crystal  symmetry  system  method  remark  result  experiment
cadmium mercury zinc sulfide Cd$_3$Hg$_2$ZnS$_6$  P3m1, #156  neutral cadmium vacancy (VCd) (site 2 of 3), 48-atom cell, μ$_i$ = μ$_i$(pure element)  r²SCAN+D3(BJ)  doubtful  formation energy 4.06 eV  -
gold germanide Au$_3$Ge$_2$  P-1, #2  -  PET-OMat-S (machine-learned potential)  -  mean atomic volume 19.5 A^3/atom  -
platinum telluride PtTe  R-3m, #166  zirconium dopant on a platinum site (ZrPt), substituted fraction x = 1/14  optB88-vdW  -  near-Fermi-level density of states (DOS, window half-width ≈ 0.4 eV) 0.491 states/eV per atom  -
CSi$_4$  I4$_1$/amd, #141  arsenic dopant on a silicon site (AsSi) (next to 2 C), substituted fraction x = 1/40  DFT (PBEsol)  -  near-Fermi-level density of states (DOS, window half-width ≈ 0.4 eV) 0.145 states/eV per atom  -
intermetallic Fe$_5$Rh  -  (100) slab, around 13 angstroms thick, outermost iron swapped out for osmium  TM  -  magnetization M 1.65 Bohr magnetons per atom  -
intermetallic Pt$_2$NiCuAl$_6$  P3m1, #156  -  MACE-MPA-0 (machine-learned potential)  without LO-TO splitting  maximum zone-center phonon frequency (no LO-TO splitting) 350 cm^-1  -
palladium bismuth antimonide Pd$_3$Bi$_3$Sb  R-3, #148  lead dopant on a bismuth site (PbBi), substituted fraction x = 1/12  DFT (r2SCAN)  -  near-Fermi-level density of states (DOS, window half-width ≈ 0.4 eV) 0.445 states/eV per atom  -
molybdenum boride Mo$_3$B$_2$  P4/mbm, #127  niobium dopant on a molybdenum site (NbMo) (12-fold site), substituted fraction x = 1/18  BEEF-vdW  -  substitutional energy -0.27 eV  -
Al4NAs3  C2  neutral H interstitial, 48-atom cell, from the pure elements  DFT (r2SCAN)  doubtful: it includes the strain energy of another functional's geometry  formation energy -0.41 eV  -
intermetallic CrAu$_8$Ag$_2$(001) surface  P-1, #2  thickness t = 7.6 Å  DFT (PBEsol)  not the ground state  near-Fermi-level density of states (DOS, window half-width ≈ 0.2 eV) 0.373 states/eV per atom; DOS spin polarization near E$_F$ 11.48 %; maximum local spin moment 3.665 μ_B  -
Pt4In  Imma  (001) surface, 13.9 Å film  DFT (PBEsol)  -  near-Fermi-level density of states (DOS, window half-width ≈ 0.2 eV) 0.811 states/eV per atom  -
potassium tin sulfide KSn$_2$S$_4$  Cm, #8  -  DFT (r2SCAN)  -  conduction-band effective mass 0.77 m0  -
Cs2CaF4  I4/mmm  (001) surface, 22.1 Å film  DFT (LDA)  -  EA 0.75 eV  -
lanthanum platinum germanide La$_3$Pt$_2$Ge$_4$  C2/m, #12  -  r²SCAN+D3(BJ)-ATM  -  calculated bandgap energy 0.00 eV  -
In6TaVO8  Pmm2  -  DFT (r2SCAN)  doubtful: the cell and its end members may not have kept one structure  formation energy referenced to the Imm2 phases of In$_3$VO$_4$ and In$_3$TaO$_4$ 5.446 meV/atom  -
strontium osmium oxide Sr$_3$OsO$_6$  P-1, #2  neutral oxygen vacancy (VO) (site 2 of 3), 30-atom cell, μ$_i$ = μ$_i$(pure element)  MACE-MPA-0 (machine-learned potential)  doubtful  formation energy 3.53 eV  -
intermetallic SrMg$_9$Ag$_2$  P6/mmm, #191  indium dopant on a silver site (InAg), substituted fraction x = 1/12  DFT (r2SCAN)  -  length of lattice vector a 9.684 Å; unit-cell edge length c 3.504 Å; mean dopant-site bond length (CN = 9) 2.977 Å; volumetric strain based on volume per atom 0.303 %  -
YScAu2Ga2  -  (11-20) film, about 9 Å thick  rev-vdW-DF2  -  WF 4.52 eV  -
Ge$_3$Se$_4$(010) surface  C2/m, #12  thickness t = 7.4 Å  DFT (r2SCAN)  -  surface energy 0.16 J/m2  -
intermetallic Pt$_4$Cu$_3$Al$_3$(11-20) surface  P3m1, #156  thickness t = 6.2 Å  hybrid DFT (HSE06)  doubtful  near-Fermi-level density of states (DOS, window half-width ≈ 0.2 eV) 0.298 states/eV per atom  -
V8Ni  I4/mmm  neutral V vacancy (14-fold site), 27-atom cell  DFT (r2SCAN)  -  largest displacement of a host atom 0.210 Å  -
magnesium vanadium oxide Mg$_3$V$_2$O$_8$  Cmce, #64  hafnium dopant on a vanadium site (Hf$_{V}$), substituted fraction x = 1/4  N12  -  substitutional energy -0.10 eV  -
titanium cobalt silicide TiCoSi  P-62m, #189  niobium dopant on a titanium site (NbTi), substituted fraction x = 1/9  DFT (r2SCAN)  -  substitutional energy 0.49 eV  -
pyrite-type SnO2  Pa-3  Mo substituting for Sn, 12.5% Mo  r²SCAN+D3(BJ)  -  calculated maximum gap around the Fermi energy 1.456 eV; calculated gap between the highest occupied and lowest unoccupied levels 0.000 eV  undoped SnO2 (P42/mnm): band gap = 3.5 eV (approximate)